## Sr3Bi2 (space group P-3m1)
LDA results
formation enthalpy: -1.0 eV atom⁻¹

## PbClI (space group P4/nmm), (1 0 0) face, 11.8 Å thick
r2SCAN+rVV10 results
surface energy γ: 0.3 J/m²

## In8N3As5 (space group I-4m2), Te substituting for As (site 2 of 2), 1 in 10
r2SCAN results
near-Fermi-level density of states (DOS, window half-width ≈ 0.4 eV): 0.093 states/eV per atom

## Zr3Ni4Ge4 (space group Immm)
MACE-MPA-0 (machine-learned potential) results
mean atomic volume: 15 Å³/atom

## Lu5Tl3 (space group P63/mcm), neutral Tl vacancy, 32 atoms per supercell
r2SCAN results
near-Fermi-level density of states (DOS, window half-width ≈ 0.4 eV): 0.811 states/eV per atom

## InAlO2 (space group R-3m)
HSE06 results
calculated highest occupied to lowest unoccupied eigenvalue gap: 0.085 eV

## Ti6Sn2O (space group Fm-3m), (1 1 1) face, 14.3 Å thick
PBEsol results
surface energy γ: 1.8 J/m²

## ScAlN2 (space group P3m1), Ge replacing Al (site 1 of 2), 1 out of 8
HSE06 results
remark: doubtful
total magnetization of the cell: 0.500 Bohr magnetons
largest atomic spin magnetic moment: 0.068 Bohr magnetons

## Ni4Au2Si7 (space group C2/m), (0 0 1) face, 14.9 Å thick
PBEsol results
near-Fermi-level density of states (DOS, window half-width ≈ 0.2 eV): 0.371 states/eV per atom

## ZrNi3Ge2Si2 (space group Pm)
r2SCAN results
near-Fermi-level density of states (DOS, window half-width ≈ 0.4 eV): 0.382 states/eV per atom

## Ge5Si (space group P21/m), (0 1 0) face, film thickness: 4.0 Å, termination: H
LDA results
IP: 5.0 eV

## RhCu5 (space group C2/m), (0 1 0) face, 7.3 Å thick
GAM results
workfunction: 4.5 eV

## BaGe7P12 (space group R-3), As replacing P (site 1 of 2), 1 out of 24
r2SCAN results
unit cell dimension a: 12.76 Å
lattice parameter c: 9.349 Å
mean dopant-site bond length (CN = 3): 2.399 Å
change in cell volume per atom: 0.496 %

## SrY2F8 (space group C2), (001) surface, 5.1 Å film
HSE12 results
EA: 1.1 eV

## Ni2In3 (space group P-3m1), Cd replacing Ni, 1 out of 12
HSE06 results
substitutional energy: 1.2 eV

## TiBr2I (space group Cmcm)
N12 results
remark: doubtful: the cell's symmetry or starting geometry may have kept it from a lower structure
near-Fermi-level density of states (DOS, window half-width ≈ 0.4 eV): 1.154 states/eV per atom
spin polarisation near the Fermi level: 14.64 %
largest atomic spin magnetic moment: 0.127 Bohr magnetons

## ScCu2Si (space group Cmcm), (001) surface, 6.3 Å film
HSE06 results
remark: doubtful: it includes the strain energy of another functional's geometry
surface energy γ: 1.6 J/m²

## MgCd2ZnTe2S2 (space group Cmm2)
LDA results
remark: doubtful: it includes the strain energy of another functional's geometry
formation enthalpy: -0.6 eV atom⁻¹

## Cd5S2Se3 (space group I-4m2), (1 0 0) face, 4.2 Å thick
HSE06 results
EA: 3.5 eV

## BiGaO3 (space group Pmc21), Sn substituting for Bi, 1 in 6
r2SCAN results
unit cell dimension a: 3.604 Å
cell length b: 5.851 Å
lattice parameter c: 6.108 Å
mean dopant-site bond length (CN = 6): 2.274 Å
change in cell volume per atom: 0.150 %

## HgSnBi2 (space group Fm-3m), (1 1 0) face, 13.5 Å thick
r2SCAN+SOC results
remark: doubtful: it includes the strain energy of another functional's geometry
surface energy γ: 0.2 J/m²

## Li2TeF6 (space group P-31m)
LDA results
remark: doubtful: it includes the strain energy of another functional's geometry
formation enthalpy: -2.7 eV atom⁻¹

## ZrTi3NbN5 (space group R3m), neutral antisite Nb on the Zr sublattice, 40 atoms per supercell
GAM results
remark: doubtful: the cells may differ in a second way, such as a distortion that only some of them made, so their differences needn't come from the stated change
near-Fermi-level density of states (DOS, window half-width ≈ 0.4 eV): 0.428 states/eV per atom

## Cu2SiSe4 (space group I-42m)
PBEsol+DMFT results
long-time d-shell moment in the paramagnet (maximum over sites): 0.024 Bohr magnetons
maximum short-time (τ = 0) d-shell moment: 0.434 Bohr magnetons
quasiparticle mass renormalization: 1.010

## KNaPdSe2 (space group Cmc21), (1 1 0) face, 10.7 Å thick
HISS results
calculated band gap E_g: 0.3 eV

## PbFCl-type EuOCl (space group P4/nmm), H replacing O, 1 out of 8
r2SCAN results
substitutional energy: 2.1 eV

## Sr3CaAl8 (space group R3m), K replacing Sr (next to 12 Al, 3 Ca and 1 Sr), 1 out of 12
SCAN+rVV10 results
near-Fermi-level density of states (DOS, window half-width ≈ 0.4 eV): 0.509 states/eV per atom

## KHgS (space group C2/m), (0 0 1) face, 14.2 Å thick
r2SCAN+rVV10 results
IP: 3.2 eV

## Sc3SiSe2 (space group Immm), (0 1 0) face, 10.8 Å thick
PET-OMat-S (machine-learned potential) results
surface energy γ: 0.5 J/m²

## ZrTiSe4 (space group P2/m)
LDA results
near-Fermi-level density of states (DOS, window half-width ≈ 0.4 eV): 0.312 states/eV per atom

## Mg4PdAg2 (space group R-3m), Cd replacing Ag, 1 out of 8
PBEsol results
substitutional energy: 0.2 eV

## Ru4IrNi2 (space group P3m1)
SevenNet-0 (machine-learned potential) results
polycrystalline shear modulus in the Voigt-Reuss-Hill approximation: 41.40 GPa
aggregate Young's modulus Y (VRH): 117.8 GPa
elastic constant C11: 359.6 GPa
elastic constant C12: 294.7 GPa
elastic constant C13: 185.3 GPa
elastic constant C33: 291.3 GPa